Computed values

Calculations on the (101) surface plane of Sn2V (I4/mcm, tetragonal) (slab thickness = 8.3 Å) with DFT (PBEsol) yield a surface energy γ of 1.1 J m⁻². Calculations on the neutral Ag self-interstitial in Al3Zn4AgBa2 (P-4m2, tetragonal) (40-atom cell, chemical potentials of the pure elements) with r2SCAN meta-GGA yield a formation energy E_f of 1.0 eV. Calculations on a thin (010)-oriented layer of ordered GaP0.5As0.5 (~14 Å thick ({11-20} of the parent hexagonal lattice), outermost As replaced by Sb) with HISS yield a VBM depth below vacuum of 5.4 eV. Calculations on the neutral O vacancy in delafossite PdRhO2 (28-atom cell, chemical potentials of the pure elements) with SevenNet-0 (machine-learned potential) yield a formation energy E_f of 1.8 eV.